r²SCAN predicts that Fe4VHf5 (P4/mmm) has a N(EF) of 0.33 per eV per atom.